formula, symmetry, case, method, calculated band gap [eV]
triclinic KB3S5, P1, -1.2% uniaxial strain along [010], evGW0@r2SCAN, 4.61
scheelite-type barium tungstate, I41/a, -, DD-r2SCANH+SOC, 7.86
Ga3NP2, I-4m2, -3% uniaxial strain along [001], revPBE0, 2.00
rhombohedral Bi2CaAg4, R-3m, -, TM, 0.00
orthorhombic TiLi2Cs2Te4, C222, -, GGA-PBEsol, 1.14
tetragonal AuRhMg4, P4/mmm, -, HSE, 0.00
orthorhombic Ir2Hf, Cmmm, -, r2SCAN+rVV10, 0.00
monoclinic HfK2Cl2I4, C2/m, -1.2% uniaxial strain along [001], HSE, 3.00
tetragonal AgK2OBr, P4/mmm, on the lattice of K2NaOBr, AM05, 0.50
YAgGa, P63/mmc, -, LDA, 0.00
orthorhombic bismuth oxysulfide, Pnnm, at 12 GPa, GGA-PBEsol, 0.75
Cu2HgSnTe4, I-42m, -, HSE, 0.41